Crystal	Space group	System	Method	Result
ZnSbO₂Br	P2₁/m	-	r²SCAN+rVV10	layer electron affinity 3.77 eV; layer thickness between outermost nuclei 6.03 Å; layer spacing in the crystal 6.64 Å; shortest contact between layers 3.39 Å
CrIrBr₆	C2	-	r²SCAN+U+rVV10	layer electron affinity 4.72 eV; layer net moment 3 μB per formula unit; layer thickness between outermost nuclei 2.86 Å; layer strain when freed 0.0 %; layer spacing in the crystal 6.10 Å; shortest contact between layers 3.80 Å
HgTeCl	C2/m	-	r²SCAN+rVV10	layer electron affinity 4.00 eV; layer thickness between outermost nuclei 3.32 Å; layer spacing in the crystal 5.73 Å; shortest contact between layers 3.26 Å
BiSbS₃	C2/m	-	r²SCAN+rVV10	layer electron affinity 4.24 eV; layer thickness between outermost nuclei 9.30 Å; layer spacing in the crystal 8.39 Å; shortest contact between layers 3.32 Å
BN	Fmm2	-	r²SCAN+rVV10	layer electron affinity 0.85 eV; layer thickness between outermost nuclei 0 Å; layer spacing in the crystal 3.29 Å; shortest contact between layers 3.37 Å
NbS₂	R3m	layer: kind 1 of 3	r²SCAN+rVV10	layer electron affinity 6.05 eV; layer thickness between outermost nuclei 3.12 Å; layer spacing in the crystal 6.01 Å; shortest contact between layers 3.46 Å
Sn2TeS3	C2/m	-	r²SCAN+rVV10	layer electron affinity 5.33 eV; layer thickness between outermost nuclei 3.72 Å; layer spacing in the crystal 6.26 Å; shortest contact between layers 3.69 Å
PbI₂	R3̄m	-	r²SCAN+rVV10	layer electron affinity 3.67 eV; layer thickness between outermost nuclei 3.77 Å; layer strain when freed 0.0 %; layer spacing in the crystal 7.07 Å; shortest contact between layers 4.23 Å
Nb₂VSe₆	P1̄	-	r²SCAN+rVV10	layer electron affinity 5.28 eV; layer thickness between outermost nuclei 3.32 Å; layer spacing in the crystal 6.37 Å; shortest contact between layers 3.76 Å
ZrSeS	Pmn2₁	-	r²SCAN+rVV10	layer electron affinity 5.31 eV; layer thickness between outermost nuclei 3.22 Å; layer strain when freed 0.0 %; layer spacing in the crystal 6.16 Å; shortest contact between layers 3.69 Å
MoO2Cl2	Pmm2	-	r²SCAN+rVV10	layer electron affinity 6.44 eV; layer thickness between outermost nuclei 4.53 Å; layer spacing in the crystal 7.97 Å; shortest contact between layers 3.44 Å
YTaS₄	C2/c	-	r²SCAN+rVV10	layer electron affinity 4.77 eV; layer thickness between outermost nuclei 5.71 Å; layer spacing in the crystal 7.49 Å; shortest contact between layers 3.46 Å
TaO₂Br	Cmcm	-	r²SCAN+rVV10	layer electron affinity 5.30 eV; layer thickness between outermost nuclei 6.94 Å; layer strain when freed 0.0 %; layer spacing in the crystal 9.69 Å; shortest contact between layers 3.83 Å
La₂NI₂Br	C2/m	-	r²SCAN+rVV10	layer electron affinity 4.18 eV; layer thickness between outermost nuclei 6.64 Å; layer spacing in the crystal 8.39 Å; shortest contact between layers 3.80 Å
AgPb₄O₄Cl	P4/n	-	r²SCAN+rVV10	layer electron affinity 2.68 eV; layer thickness between outermost nuclei 5.73 Å; layer strain when freed -0.7 %; layer spacing in the crystal 6.25 Å; shortest contact between layers 3.29 Å
Li₂TeCl₆	P3̄1m	-	r²SCAN+rVV10	layer electron affinity 4.31 eV; layer thickness between outermost nuclei 2.85 Å; layer strain when freed 0.0 %; layer spacing in the crystal 5.87 Å; shortest contact between layers 3.71 Å
Li₂OsBr₆	P3̄1m	-	r²SCAN+rVV10	layer electron affinity 5.80 eV; layer thickness between outermost nuclei 2.93 Å; layer strain when freed 0.3 %; layer spacing in the crystal 6.15 Å; shortest contact between layers 3.82 Å
TeSe₂	R3̄m	-	r²SCAN+rVV10	layer electron affinity 5.06 eV; layer thickness between outermost nuclei 3.32 Å; layer strain when freed -0.2 %; layer spacing in the crystal 6.18 Å; shortest contact between layers 3.64 Å
InTe	P6̄m2	-	r²SCAN+rVV10	layer electron affinity 3.73 eV; layer thickness between outermost nuclei 5.55 Å; layer strain when freed -0.3 %; layer spacing in the crystal 8.89 Å; shortest contact between layers 4.17 Å
MoTe₂	P6̄m2	-	r²SCAN+rVV10	layer electron affinity 3.90 eV; layer thickness between outermost nuclei 3.59 Å; layer strain when freed -0.2 %; layer spacing in the crystal 7.18 Å; shortest contact between layers 4.08 Å
TlHgBr₃	P2₁/m	-	r²SCAN+rVV10	layer electron affinity 4.53 eV; layer thickness between outermost nuclei 7.53 Å; layer spacing in the crystal 8.46 Å; shortest contact between layers 3.35 Å
AuSnF₆	P1̄	-	r²SCAN+rVV10	layer electron affinity 6.93 eV; layer thickness between outermost nuclei 3.09 Å; layer spacing in the crystal 4.00 Å; shortest contact between layers 2.66 Å
Mg₂Al₂Te₅	P3̄m1	-	r²SCAN+rVV10	layer electron affinity 3.33 eV; layer thickness between outermost nuclei 13.89 Å; layer strain when freed 0.0 %; layer spacing in the crystal 17.47 Å; shortest contact between layers 4.32 Å
TaO2At	Cmcm	-	r²SCAN+rVV10	layer electron affinity 4.45 eV; layer thickness between outermost nuclei 7.48 Å; layer strain when freed 0.0 %; layer spacing in the crystal 10.75 Å; shortest contact between layers 4.24 Å
NaCu₂PaCl₈	P1̄	-	r²SCAN+rVV10	layer electron affinity 5.29 eV; layer thickness between outermost nuclei 3.28 Å; layer spacing in the crystal 5.47 Å; shortest contact between layers 3.59 Å
MgSnI₄	C2/m	-	r²SCAN+rVV10	layer electron affinity 3.23 eV; layer thickness between outermost nuclei 3.58 Å; layer spacing in the crystal 6.92 Å; shortest contact between layers 4.12 Å
HgP₂	C2/m	-	r²SCAN+rVV10	layer electron affinity 4.67 eV; layer thickness between outermost nuclei 1.41 Å; layer spacing in the crystal 3.49 Å; shortest contact between layers 3.32 Å
Sb₄O₅F₂	P2₁/c	-	r²SCAN+rVV10	layer electron affinity 2.89 eV; layer thickness between outermost nuclei 5.20 Å; layer spacing in the crystal 5.72 Å; shortest contact between layers 3.04 Å
CrUSe₄	P2/m	-	r²SCAN+rVV10	layer electron affinity 5.44 eV; layer net moment 4 μB per formula unit; layer thickness between outermost nuclei 3.14 Å; layer strain when freed 0.0 %; layer spacing in the crystal 6.14 Å; shortest contact between layers 3.75 Å
PbO	Pmn2₁	-	r²SCAN+rVV10	layer electron affinity 2.20 eV; layer thickness between outermost nuclei 2.77 Å; layer strain when freed 0.0 %; layer spacing in the crystal 6.04 Å; shortest contact between layers 3.86 Å
NbS₂ICl	P1̄	-	r²SCAN+rVV10	layer electron affinity 3.99 eV; layer thickness between outermost nuclei 4.06 Å; layer spacing in the crystal 6.57 Å; shortest contact between layers 3.52 Å
PuBr₂F	P6₃/mmc	-	r²SCAN+rVV10	layer electron affinity 5.35 eV; layer net moment 5 μB per formula unit; layer thickness between outermost nuclei 3.89 Å; layer strain when freed 0.0 %; layer spacing in the crystal 6.95 Å; shortest contact between layers 3.87 Å